First-principles data

Task: estimate the r²SCAN result for an O atom (bonded to 1 In, 1 Ga and 1 Zn; 2.34 Å from the defect) at interstitial H (charge -1; as H on metal; nearest metals Ga at 1.6 Å, Zn at 1.9 Å, Zn at 2.3 Å, In at 3.0 Å and Zn at 3.2 Å) in amorphous InGaZnO_x (In/Ga/Zn molar ratio 1/1/2) (remark: such values missed their lab check; a learned potential made the glass; usually not the lowest form at this charge; includes a lasting rearrangement of the glass).
Answer: quadrupole coupling C_Q of ¹⁷O 6.31 MHz and field-gradient asymmetry η 0.11

Q: What does LAK on r2SCAN geometries give for an O atom (bonded to 1 Ga and 3 Zn; 3.02 Å from the defect) at interstitial H (charge -1; as H on metal; nearest metals Zn at 1.6 Å, Zn at 1.9 Å, In at 2.5 Å, Zn at 2.7 Å and In at 2.8 Å) in a-InGaZnO$_{4}$ (cooling rate 3 K/ps) (remark: such values missed their lab check; a learned potential made the glass; usually not the lowest form at this charge; includes a lasting rearrangement of the glass)?
A: The quadrupole coupling C_Q of ¹⁷O is -2.97 MHz.

Q: What does LAK on r2SCAN geometries give for an O atom (bonded to 3 Ga; 3.23 Å from the defect) at interstitial H (charge +1; as a hydroxyl; nearest metals Ga at 2.4 Å, Ga at 2.5 Å, Ga at 2.7 Å, Ga at 3.1 Å and Ga at 3.3 Å) in amorphous Ga$_{2}$O$_{3}$ (remark: such values missed their lab check; a learned potential made the glass; includes a lasting rearrangement of the glass)?
A: The quadrupole coupling C_Q of ¹⁷O is 5.54 MHz.

Q: What does r2SCAN with semicore states give for an O atom (bonded to 2 In and 2 Zn at 1.91 to 2.18 Å) in amorphous InGaZnO_x (In/Ga/Zn molar ratio 1/3/2) (no defects, quench #4) (remark: such values missed their lab check; a learned potential made the glass)?
A: The quadrupole coupling C_Q of ¹⁷O is 3.47 MHz.

Q: What does HSE06 on r2SCAN geometries give for an O atom (bonded to 3 In and 1 Zn at 1.95 to 2.28 Å) in amorphous In-Ga-Zn oxide (In:Ga:Zn = 4:2:3) (defect-free, quenched sample 3) (remark: such values missed their lab check; a learned potential made the glass)?
A: The quadrupole coupling C_Q of ¹⁷O is -2.23 MHz.

Task: estimate the HSE06 on r2SCAN geometries result for an O atom (bonded to 2 In and 1 Ga; 3.63 Å from the defect) at interstitial H (charge +1; as a hydroxyl; nearest metals In at 2.5 Å, In at 2.7 Å, In at 2.7 Å, Ga at 2.8 Å and Ga at 2.9 Å) in amorphous In-Ga oxide (In:Ga = 3:1) (remark: such values missed their lab check; a learned potential made the glass; includes a lasting rearrangement of the glass).
Answer: quadrupole coupling C_Q of ¹⁷O 5.00 MHz

Q: What does HSE06 on r2SCAN geometries give for an O atom (bonded to 2 In and 1 Ga; 2.72 Å from the defect) at interstitial H (charge -1; as H on metal; nearest metals Ga at 1.6 Å, Zn at 2.4 Å, In at 2.7 Å, In at 3.3 Å and In at 3.3 Å) in amorphous InGaZnO_x (In/Ga/Zn molar ratio 2/1/1) (remark: such values missed their lab check; a learned potential made the glass; usually not the lowest form at this charge)?
A: The quadrupole coupling C_Q of ¹⁷O is 4.99 MHz.

Task: estimate the LAK on r2SCAN geometries result for an O atom (bonded to 1 Ga and 2 Zn; 2.73 Å from the defect) at an O vacancy holding two H (charge +2; as one H on metal and a hydroxyl; the missing O was bonded to 4 Zn; nearest metals Zn at 2.0 Å, Zn at 2.3 Å, Zn at 2.3 Å, Zn at 2.3 Å and Zn at 3.5 Å) in amorphous In-Ga-Zn oxide (In:Ga:Zn = 1:1:4) (remark: such values missed their lab check; a learned potential made the glass).
Answer: quadrupole coupling C_Q of ¹⁷O 4.50 MHz

Task: estimate the r2SCAN with semicore states result for an O atom (bonded to 4 Zn at 1.94 to 2.22 Å) in a-InZnO (In:Zn = 1:3) (no defects, quench #4) (remark: such values missed their lab check; a learned potential made the glass).
Answer: quadrupole coupling C_Q of ¹⁷O 2.69 MHz

Task: estimate the LAK on r2SCAN geometries result for an O atom (bonded to 3 Ga at 1.81 to 1.93 Å) in amorphous Ga-Zn oxide (Ga:Zn = 1:1) (defect-free, quenched sample 1) (remark: such values missed their lab check; a learned potential made the glass).
Answer: quadrupole coupling C_Q of ¹⁷O 4.87 MHz

Q: What does HSE06 on r2SCAN geometries give for an O atom (bonded to 3 In and 1 Zn; 3.36 Å from the defect) at an O vacancy holding one H (charge -1; as H on metal; the missing O was bonded to 3 In and 1 Zn; nearest metals Zn at 1.8 Å, In at 1.8 Å, In at 2.2 Å, Zn at 2.9 Å and In at 3.2 Å) in a-InZnO (In:Zn = 2:1) (remark: such values missed their lab check; a learned potential made the glass; it may ionize in a larger cell; metals trap two of the electrons, and in HSE06 such forms are almost never as stable as charge +1)?
A: The quadrupole coupling C_Q of ¹⁷O is 3.97 MHz.

Q: What does LAK on r2SCAN geometries give for an O atom (bonded to 1 In and 2 Ga at 1.83 to 2.18 Å) in amorphous In-Ga oxide (In:Ga = 1:5) (defect-free, quenched sample 2) (remark: such values missed their lab check; a learned potential made the glass)?
A: The quadrupole coupling C_Q of ¹⁷O is 5.82 MHz.

Q: What does LAK on r2SCAN geometries give for an O atom (bonded to 1 In and 2 Ga; 3.45 Å from the defect) at an O vacancy holding two H (charge 0; as two H on metals; the missing O was bonded to 1 Ga and 3 Zn; nearest metals Zn at 1.7 Å, Zn at 1.9 Å, Zn at 1.9 Å, Ga at 2.4 Å and In at 3.5 Å) in amorphous InGaZnO_x (In/Ga/Zn molar ratio 1/2/1) (remark: such values missed their lab check; a learned potential made the glass; includes a lasting rearrangement of the glass)?
A: The quadrupole coupling C_Q of ¹⁷O is 6.11 MHz.

Task: estimate the r2SCAN with semicore states result for an O atom (bonded to 2 Ga and 2 Zn at 1.85 to 2.16 Å) in amorphous InGaZnO_x (In/Ga/Zn molar ratio 1/3/6) (no defects, quench #4) (remark: such values missed their lab check; a learned potential made the glass; the sign means little, as η is near 1).
Answer: quadrupole coupling C_Q of ¹⁷O -3.59 MHz

Q: What does HSE06 on r2SCAN geometries give for an O atom (bonded to 2 In and 2 Ga at 1.84 to 2.53 Å) in amorphous InGaZnO_x (In/Ga/Zn molar ratio 2/3/1) (no defects, quench #1) (remark: such values missed their lab check; a learned potential made the glass)?
A: The quadrupole coupling C_Q of ¹⁷O is 3.96 MHz.

Q: What does LAK on r2SCAN geometries give for an O atom (bonded to 1 In and 2 Ga; 3.78 Å from the defect) at an O vacancy (charge 0; the missing O was bonded to 1 In and 2 Ga; nearest metals Ga at 1.6 Å, Ga at 1.7 Å, In at 2.0 Å, Ga at 3.0 Å and Ga at 3.3 Å) in amorphous InGaZnO_x (In/Ga/Zn molar ratio 1/4/1) (remark: such values missed their lab check; a learned potential made the glass)?
A: The quadrupole coupling C_Q of ¹⁷O is 4.88 MHz.